Computed values

Pd5AgP2 (Immm); r²SCAN; field gradient Vzz (Ag) 5.26 ×10²¹ V/m²; field gradient's asymmetry (Ag) 0.29; field gradient Vzz (P) 4.62 ×10²¹ V/m²; field gradient's asymmetry (P) 0.87
tetragonal LaRhPdGe2 (lanthanum rhodium palladium germanide) (P4/nmm); r²SCAN; field gradient Vzz (Pd) 4.62 ×10²¹ V/m²; field gradient's asymmetry (Pd) 0.00; quadrupole coupling size (Pd) 73.7 MHz; highest NQR line (Pd) 22.1 MHz
tetragonal Ti4ZnAl11 intermetallic (P4mm); r²SCAN; field gradient Vzz (Zn) 4.61 ×10²¹ V/m²; field gradient's asymmetry (Zn) 0.00; quadrupole coupling size (Zn) 13.6 MHz; highest NQR line (Zn) 4.08 MHz
brannerite-type ZnV2O6; r²SCAN; field gradient Vzz (Zn) -8.19 ×10²¹ V/m²; field gradient's asymmetry (Zn) 0.49; quadrupole coupling size (Zn) 24.2 MHz; highest NQR line (Zn) 6.94 MHz; field gradient Vzz (V) 5.20 ×10²¹ V/m²; field gradient's asymmetry (V) 0.43